Simulation summary

HSE06 on r2SCAN geometries gives a Ga atom (neighbours O at 1.82, 1.84, 1.87 and 1.89 Å; nearest metal Zn at 2.96 Å; 6.97 Å from the defect) at an O vacancy (charge +1; the missing O was bonded to 2 Ga and 1 Zn; nearest metals Zn at 2.0 Å, Ga at 2.3 Å, Ga at 2.4 Å, Ga at 3.0 Å and In at 3.4 Å) in amorphous In-Ga-Zn oxide (In:Ga:Zn = 1:3:2) (remark: a learned potential made the glass; this form is never the stable one in HSE06) a net s spin on the atom (in its PAW sphere) of 0.002 electrons, a net p spin on the atom (in its PAW sphere) of 0.002 electrons and a net d spin on the atom (in its PAW sphere) of 0.001 electrons.

scalar-relativistic LDA predicts that an isolated neutral Os–Pb atom pair (head-on impact, CM-frame energies, lowest electronic state obtained) (remark: not checked against measurements; lacks spin-orbit coupling, which matters here) has a distance of closest approach (at 1 eV) of 1.945 Å, a distance of closest approach (at 3 eV) of 1.889 Å, a distance of closest approach (at 10 eV) of 1.753 Å, a distance of closest approach (at 30 eV) of 1.552 Å and a distance of closest approach (at 100 eV) of 1.286 Å.

RPA@PBEsol//r2SCAN+rVV10 predicts that CH4 adsorbed on the α-cristobalite SiO2 (101) surface with 2.4 OSiMe3 nm⁻² and 2.4 OH nm⁻² (molecularly adsorbed at 0.61 per nm²) (remark: not checked against measurements; one of several forms of this termination) has an adsorption energy (negative if bound) of -0.13 eV.

HSE06 hybrid DFT predicts that a substitutional zinc impurity at the carbon site in beta-silicon carbide has a distance from the Zn atom to its nearest neighbour, C (charge +4) of 2.13 Å, a displacement of the Zn atom from the lattice site (charge +4) of 1.31 Å, a distance from the Zn atom to its nearest neighbour, Si (charge +2) of 2.21 Å, a displacement of the Zn atom from the lattice site (charge +2) of 0.16 Å, a distance from the Zn atom to its nearest neighbour, Si (charge +1) of 2.21 Å and a displacement of the Zn atom from the lattice site (charge +1) of 0.01 Å.

CCSD(T)//ωB97X-D3(BJ) gives the gas-phase dissociative electron attachment e⁻ + LaMe2 → LaMe + CH3⁻ (remark: not checked against measurements) a thermochemical threshold energy at 0 K of 2.34 eV.

rev-vdW-DF2 predicts that an ordered monolayer of the carboxylic acid C13H23F3O2 (R-COOH → RCOO* + H*, R = 12,12,12-trifluorododecyl, H* on a surface anion) on alpha-phase Al2O3 with a clean exposed (0001) plane (grafting density 3.83 molecules/nm², 3 per simulation cell) (remark: includes a rearrangement of the surface; a surface atom has sunk, which raises the work function, and another form may be as low) has a number of gauche bonds in the tails of 0 per cell, a mean number of bonds to the surface of 1 per molecule and a mean bond length from the molecule's O to the surface's Al of 1.81 Å.

ωB97X-D3(BJ) predicts that the gas-phase abstraction MoH2Cp2 + Cl → MoHCp2 + HCl has a Mo-H distance (reacting bond in the first reactant) of 1.67 Å, a Mo-H Mayer bond order (reacting bond in the first reactant) of 0.84 and a Hirshfeld charge on the Mo in the first reactant of 0.35 e.

RPBE//rev-vdW-DF2 predicts that an overlayer of SiH on the Si-terminated hexagonal MoSi2(10-11) surface (periodic surface cell of 1.07 square nanometres) (remark: not checked against measurements) has a mean formation energy per adsorbate (13.1 per nm², against SiH4(g) and H2(g)) of 0.19 eV and a mean formation energy per adsorbate (14.1 per nm², against SiH4(g) and H2(g)) of 0.29 eV.